DFT results

Ba$_{2}$PtAg (space group No. 11), (001) face by DFT (r2SCAN) => surface energy 0.34 J m-2